## hexagonal titanium zinc arsenide Ti6ZnAs2 (P-62m, hexagonal)
DFT (r2SCAN) results
formation energy: -0.66 eV/atom

## monoclinic cesium potassium gold phosphide CsKAuP (P21/m, monoclinic)
r2SCAN+rVV10 results
formation energy: -0.57 eV/atom